{"compound": "formation of Al(CH3)* and CH3CH(CH2)CH3* from Al(CH3CH(CH2)CH3)(CH3)* on the Al-terminated γ-TiAl(110) slab", "method": "harmonic transition-state theory on rev-vdW-DF2", "remark": "this method missed its lab check on barriers; no saddle, as the path falls straight to the products", "log10(kf/s⁻¹) at 200 °C": 12.3, "log10(kf/s⁻¹) at 300 °C": 12.4, "log10(kf/s⁻¹) at 400 °C": 12.5, "log10 of the reverse reaction rate per site in s⁻¹ at unit coverages and 300 °C": 10.7}
{"compound": "gas-phase dissociative ionization e⁻ + SnCpCl3 → SnCpCl2 + Cl⁺ + 2 e⁻", "method": "PBE0-D3(BJ)//ωB97X-D3(BJ)", "remark": "not checked against measurements", "reaction threshold energy from thermochemistry at 0 K [eV]": 16.50}
{"compound": "nucleophilic cleavage by F⁻ of the Si–N bond in the Si(NH2)2F-NHSiH3 cluster model of Si3N4 in aqueous media", "system": "microsolvated by 6 extra waters, 1 mol/L etchant, associative route", "method": "ωB97M-V/C-PCM//B3LYP-D4", "remark": "this method missed its lab check", "Gibbs free energy change ΔG from the free reactants to the 7th intermediate (adduct) at 25 °C [kJ mol⁻¹]": 45.9, "Gibbs energy of the eighth transition state relative to the separated reactants (H transfer, 25 °C) [kJ/mol]": 47.8, "Gibbs energy of the eighth intermediate relative to the separated reactants (adduct, 25 °C) [kJ/mol]": 47.4, "Gibbs free energy change from the separated reactants to the product complex at 25 °C [kJ mol⁻¹]": -14.1}
{"compound": "Mo at the Σ5 (210)[001] symmetric tilt grain boundary in fcc Rh", "system": "substituting for Rh, 1.24 solute atoms per nm²", "method": "PBEsol + Landauer transport", "remark": "the same calculation in r2SCAN missed its lab check on pure metals' clean boundaries; may not be converged", "solute contribution to the specific grain boundary resistance [fΩ m²]": 0.047, "RA product [fΩ m²]": 0.365, "mean probability of electron backscattering at the interface [%]": 46.1, "Landauer–Büttiker conductance per unit area [×10¹⁵ S/m²]": 1.263}
{"compound": "CF2 adsorbed on W(110), with half a layer of O in threefold hollows (2×1)", "system": "coverage 0.88 per nm², reacted: split into CF (on W) and F (on W), 1 C-F bond opened", "method": "rev-vdW-DF2", "remark": "not checked against measurements; other products may be lower", "reactive adsorption energy E_ads vs. gas-phase adsorbate (more negative = stronger binding) [eV]": -3.82}
{"compound": "beta-Si3N4", "system": "oxygen interstitial (O(i)), charge +1, C1 symmetry, local vibrational mode: the only one, mainly a stretch of N-O", "method": "r2SCAN", "fraction of the mode's kinetic energy localized on the defect's O atom": 0.55, "fractional contribution to the kinetic energy of the mode from one nitrogen atom located 1.32 Å from the defect oxygen": 0.40, "angle of the mode eigenvector to the crystallographic c axis at the defect's oxygen atom [degrees]": 71}
{"compound": "InGaZnO4", "space_group": "P2/m", "system": "interstitial H next to interstitial O, with its cations ordered, net spin 0 μB at charge +1 and 1 μB at charge 0, in a metastable form at charge +1", "method": "DD-r2SCAN", "remark": "one charge is never the lowest (negative U)", "mass-weighted displacement ΔQ between charge states +1 and 0 [amu^½ Å]": 9.67, "maximum ionic displacement between the +1 and 0 charge states [Å]": 1.30}
{"compound": "amorphous InGaO_x (In/Ga = 1/2)", "system": "O atom (bonded to 1 In and 3 Ga; 3.50 Å from the defect) at interstitial H (charge +1; as a hydroxyl; nearest metals Ga at 2.5 Å, Ga at 2.6 Å, In at 2.7 Å, Ga at 2.7 Å and In at 2.9 Å)", "method": "HSE06 on r2SCAN geometries", "remark": "such values missed their lab check; a learned potential made the glass; includes a lasting rearrangement of the glass", "electric quadrupole coupling constant C_Q of the O-17 nucleus [MHz]": 2.34}
{"compound": "V_O in amorphous In-Zn-O (In:Zn = 1:2 at. ratio)", "system": "Δμ = 0 relative to ½O2, EF = CBM, sample 2 with 156 atoms", "method": "HSE06 (relaxed in HSE06)", "remark": "a learned potential made the glass; not checked against measurements; corrected for the glass's own relaxation", "E_f at the most stable site (q = +2) [eV]": 1.60, "E_f at the most stable site (q = 0) [eV]": 2.28}
{"compound": "the gas-phase dissociative ionization e⁻ + WF2Cl2 → WFCl2⁺ + F + 2 e⁻", "method": "ωB97M-V//ωB97X-D3(BJ)", "remark": "not checked against measurements; a ground state's spin is unsure", "reaction threshold energy from thermochemistry at 0 K [eV]": 13.37}
{"compound": "hydroxylated rutile SnO2(110), with 4.7 terminal OH and 4.7 bridging OH per nm², after adsorbing 6.2 HF per nm²", "system": "reaction HF(g) → HF(surface, split or whole), 1.29 nm² surface cell", "method": "HSE06//r2SCAN+rVV10", "remark": "not checked against measurements; sensitive to the slab's thickness", "mean reaction energy between zero coverage and this coverage [eV]": -0.87, "avg. reaction energy, initial coverage 4.7 nm⁻², final coverage as stated [eV]": -0.59}
{"compound": "single O atom inserted into amorphous WSi2", "system": "zero-point energy omitted, average of the model structures", "method": "r2SCAN", "remark": "not checked against measurements; the glass itself settled at a site, which makes this unsure; for H in metallic glasses such barriers are mostly above the measured ones; a learned potential made the glass", "diffusion barrier [eV]": 2.48}
{"compound": "180° domain wall on (11-20) in R3c LiTaO3", "system": "Y domain wall, εxx = εyy = -2% with z along the polar axis", "method": "r2SCAN+rVV10", "DW width 2ξ from tanh fit [Å]": 2.8}
{"compound": "tetragonal (P42/nmc) ZrO2 with Ga on 12.5% of the cation sites and F on 6.25% of the anion sites", "system": "stress-free, one quasi-random Zr28Ga4O60F4 cell", "method": "r2SCAN+rVV10", "volume per cation [Å3]": 33.63}
{"compound": "monoclinic HfO2", "space_group": "P21/c, monoclinic", "system": "iridium interstitial (Ir(i)), total magnetic moment 1 μB for q = +4 and 0 μB for q = +3", "method": "r2SCAN", "remark": "an unsure charge correction; such values missed their lab check", "E(q = +4, Req of q = +3) − E(q = +4, Req of q = +4) [eV]": 0.72, "electron–phonon coupling strength (Huang–Rhys factor) in charge state +4, from the geometry of charge state +3": 16, "ħΩ (charge +4, +4/+3 configuration coordinate) [meV]": 36, "E(q = +3, Req of q = +4) − E(q = +3, Req of q = +3) [eV]": 0.78, "electron–phonon coupling strength (Huang–Rhys factor) in charge state +3, from the geometry of charge state +4": 17, "ħΩ (charge +3, +4/+3 configuration coordinate) [meV]": 36}
{"compound": "hydroxylated (111) face of MgO carrying 13.1 bridge-bonded OH groups per square nanometer, onto which 4.4 HF per square nanometer have been adsorbed", "system": "0.92 nm² surface cell", "method": "RPBE//r2SCAN+rVV10", "remark": "a rebuilt layer, which a real surface needn't reach", "ΔE_vac vs. the unmodified surface (referenced to the potential deep in the slab) [eV]": 2.38}
{"compound": "bare cobalt(0001)", "system": "MoO2Cl2 adsorbed on a full inhibitor layer of acetic acid (bound by AcOH → C2H3O2* + ½ H2; 6.8 per nm²), less one molecule per cell,, 1.47 nm² supercell", "method": "transition-state theory on rev-vdW-DF2//r2SCAN+rVV10", "remark": "not checked against measurements; the inhibitors move aside, over an unknown barrier; with estimated vibrations", "activation energy for molecular desorption from the Arrhenius equation at 400 °C [eV]": 1.11, "log10(k_des/s⁻¹) for molecular desorption at 250 °C": 6.5, "log10(k_des/s⁻¹) for molecular desorption at 400 °C": 8.9, "log10(k_des/s⁻¹) for molecular desorption at 550 °C": 10.4}
{"compound": "an O dangling bond (backed by three Hf) near the interface of amorphous HfO2 on monolayer MoS2", "system": "2.0 Å into the amorphous HfO2 from interface 1", "method": "TASK", "remark": "one site in one model; shallow levels aren't counted; the carrier is trapped on other atoms nearby", "stable charge q (EF at the ML MoS2 VBM) [e]": 0.00, "most stable charge state for EF at the CBM of single-layer MoS2 [e]": -1}
{"compound": "gaseous HONO", "system": "name: nitrous acid", "method": "PBE0-D3(BJ)//ωB97X-D3(BJ)", "remark": "this method's mean absolute error is over its lab check's limit", "adiabatic electron affinity Eea [eV]": 0.39}
{"compound": "H-passivated Ge(111) (one H per top Ge atom) in which 7.2 H/nm² have been swapped for I", "system": "reaction H(surface) + 1/2 I2(g) → I(surface) + 1/2 H2(g), 1.25 nm² surface cell", "method": "r2SCAN+rVV10", "remark": "this method missed its lab check on metals", "mean reaction energy between zero coverage and this coverage [eV]": -0.87}
{"compound": "adsorption system of NH3 on hydroxylated ZrO2(001) (monoclinic phase), 7.5 bridging OH nm^-2", "system": "associative (non-dissociative) adsorption at 0.93 nm⁻²", "method": "rev-vdW-DF2//r2SCAN+rVV10", "remark": "not checked against measurements", "Ead (negative values indicate attraction to the surface) [eV]": -0.99}
{"compound": "reactant complex of the gas-phase reaction Si(CH3)2(N(CH3)2)2 + B(OH)(OSiH3)2 → Si(CH3)2(N(CH3)2)(OB(OSiH3)2) + HN(CH3)2", "system": "singlet; second reactant: a molecular model of boron's hydroxyl; surface modeled: silica", "method": "ωB97M-V//ωB97X-D3(BJ)", "remark": "not checked against measurements", "enthalpy at 298 K with respect to the infinitely separated reactants [kJ mol⁻¹]": -41.0}
{"compound": "gadolinium-doped ZrO2 in the polar Pca2_1 phase, Gd on 6.25% of cation sites with compensating V_O on 1.56% of O sites", "system": "-2% biaxial strain relative to the polar phase's (111) plane, lowest-energy orientation for this phase, one Zr30Gd2O63 SQS cell", "method": "HSE06 on r2SCAN+rVV10 geometries", "remark": "not checked against measurements; the best-oriented polar phase is strongly distorted; 4f levels left out", "computed energy gap (counting any defect levels) [eV]": 5.35}
{"compound": "Si-doped InGaZnO4 (R3m, 25% of Ga sites substituted, 3.1×10²¹ cm⁻³)", "system": "crystalline, Ga and Zn in distinct layers, ordered neutral dopants, lattice constants fixed at pristine r2SCAN values, SOC neglected", "method": "LAK on r2SCAN geometries", "remark": "the same calculation in HSE06 missed its lab check", "electron effective mass from the plasma frequency [m_0]": 0.684, "ħω_p [eV]": 2.49}
{"compound": "disordered RuO2/Ru(0001) with 3.8 OH nm⁻², a stand-in for ruthenium's native oxide", "system": "reaction RuO4 → RuO3* + O*, 1.57 nm² supercell", "method": "RPBE//r2SCAN+rVV10", "remark": "r2SCAN+rVV10 missed its lab check on barriers; its electronic state is in doubt; one patch of a glass that a learned potential made", "ETS − E(separated reactants) [eV]": 0.66}
{"compound": "GaN", "system": "ruthenium interstitial (Ru(i)), spin state with total moment 1 μB for defect charge +1 and 0 μB for defect charge 0, metastable form of the defect at charge +1", "method": "HSE06", "remark": "one charge is never the lowest (negative U); the spin is unsure; such energies were too low in their lab check", "vertical photoluminescence energy for electron capture at charge +1 [eV]": 0.35, "vertical absorption energy for exciting an electron from the defect at charge 0 to the conduction band [eV]": 1.38, "vertical photoluminescence energy for hole capture at charge 0 [eV]": 1.84, "vertical photoionization energy for hole emission from charge state +1 [eV]": 2.87}
{"compound": "wurtzite GaN with 4.17% B on the cation sublattice", "system": "(0001)-oriented film at +2% biaxial strain, single Ga46B2N48 special quasirandom structure", "method": "r2SCAN", "remark": "the same calculation in r2SCAN+rVV10 missed its lab check", "εxx^∞ (x ⊥ c)": 5.56, "electronic dielectric constant along [0001]": 5.56}
{"compound": "interstitial H in amorphous In-Zn-O with an In/Zn atomic ratio of 5/1", "system": "Δμ = 0 relative to ½H2, EF = CBM, sample 1 with 174 atoms", "method": "HSE06", "remark": "a learned potential made the glass; the activation energy is too high, to judge by measurements", "E_f + Em (lowest formation energy, long-range migration barrier), q = +1 [eV]": -0.38}
{"compound": "adsorbed AlH(CH3)2 on Al-terminated Al3Ti(110)", "method": "optB88-vdW//rev-vdW-DF2", "remark": "the same calculation in rev-vdW-DF2 missed its lab check on binding energies; some starts fell apart, so it may be short-lived", "adsorption free energy in the harmonic approximation at 200 °C and 10 Pa [eV]": -0.06, "adsorption free energy in the harmonic approximation at 300 °C and 10 Pa [eV]": 0.21, "adsorption free energy in the harmonic approximation at 400 °C and 10 Pa [eV]": 0.48}
{"compound": "a bilayer of WSSe (Se-W-S from the bottom) on WSSe (S-W-Se from the bottom) midway between AbA BaB and AbA CbC stacking", "system": "sites lettered from the bottom, anions in capitals", "method": "HSE06-D3(BJ) on r2SCAN+rVV10 geometries", "remark": "not checked against measurements; sensitive to the layer spacing, which this method didn't relax", "total energy minus that of the AbA BaB stacking sequence [meV per unit cell]": 44.50}
{"compound": "Si dangling bond with two Si and one O back bonds near the Si(001)/SiO2 interface", "system": "1.2 Å into the Si from interface 1, total charge 0, reaction: Si-H + HF → Si-F + H2", "method": "HSE06", "remark": "one path at one site in one model; not checked against measurements", "saddle-point energy measured from the neutral passivated site and a gas-phase HF molecule at infinite separation [eV]": 1.20, "energy of the reaction end point, taking the isolated charge-neutral passivated site plus HF(g) as zero [eV]": -1.14, "ΔE of reaction, isolated reactants to isolated products [eV]": -1.15}
{"compound": "bare TiN(100)", "system": "reaction RuO4 → RuO3* + O* at a full inhibitor layer of butanal (bound by butanal → C4H7O* + ½ H2; 5.6 per nm²), 1.78 nm² cell", "method": "optB88-vdW//r2SCAN+rVV10", "remark": "not checked against measurements; other bonds change too; the inhibitors move aside, over an unknown barrier", "reaction energy to the adsorbed products, relative to the separated reactants [eV]": -6.43}